| formula | system | method | remark | result |
|---|---|---|---|---|
| InGaZnO4 (amorphous, quench rate = 3 K/ps) | Zn atom (bonded to 5 O at 1.97 to 2.12 Å), pristine structure from quench run 1 | r2SCAN with semicore states | such values missed their lab check; a learned potential made the glass | electric quadrupole interaction constant C_Q(⁶⁷Zn) 19.2 MHz |
| indium zinc oxide (amorphous, 1 In per 1 Zn) | Zn atom (with a share of the trapped electrons; neighbours O at 1.95 and 1.96 Å; nearest metal Zn at 2.59 Å; 1.35 Å from the defect) at an O vacancy (charge 0; the missing O was bonded to 1 In and 3 Zn; nearest metals Zn at 1.4 Å, Zn at 1.8 Å, Zn at 1.9 Å, In at 2.3 Å and Zn at 3.0 Å) | HSE06 on r2SCAN geometries | such values missed their lab check; a learned potential made the glass | electric quadrupole interaction constant C_Q(⁶⁷Zn) 42.2 MHz; quadrupolar asymmetry parameter ηQ 0.19 |